DFT results

## fcc copper(110)/rhombohedral zinc hexafluorostannate (01-12)
r2SCAN+rVV10 with HSE06 band edges results
remark: this method failed a lab check: a barrier's change between two metals on one substrate
n-type SBH: 0.151 eV
p-type SBH: 6.17 eV

## fcc nickel(100)/tetragonal Zr3GeO8(001)
r2SCAN+rVV10 with HSE06 band edges results
remark: this method failed a lab check: a barrier's change between two metals on one substrate
n-type SBH: 1.27 eV
p-type SBH: 4.45 eV